Calculated properties

GFN1-xTB (tight binding) run on ZrS2 in Pa-3 finished: energy per atom referenced to the Fm-3m structure = -68.21 meV/atom